{"compound": "MoWSe4", "space_group": "C2/m", "method": "CHGNet 0.3.0+D3(BJ) (machine-learned potential)", "V/N [Å3/atom]": 19.9}
{"compound": "Mo2W3", "space_group": "I4/mmm", "system": "Ta at the Mo position (Ta_Mo), 1 in 10", "method": "PBEsol", "cell parameter a [angstrom]": 3.149, "c-axis length [angstrom]": 15.74, "average distance from the impurity site to the 8 nearest atoms [angstrom]": 2.740, "lattice volume change on a per-atom basis [%]": 0.453}